compound & system & theory & remark & computed centroid of the Bi s-derived gap state above the VBM [eV] & computed lowest energy of the Bi-derived s level in the gap, relative to the valence band maximum [eV] & computed upper band edge of the Bi s-derived gap state, measured from the VBM [eV] & filling of the Bi s level in the gap [%] & bismuth share of the bismuth s level in the band gap [%] \\
\hline
β-Ga2O3 (C2/m) with Bi on 4.17% of the Ga sites (1.6×10²¹ cm⁻³) & periodic array of neutral dopants, site beside 6 O, at the undoped r2SCAN lattice, site symmetry m, no spin-orbit coupling & HSE06 on r²SCAN geometries & not checked against measurements & 1.66 & 1.60 & 1.72 & 100 & 30 \\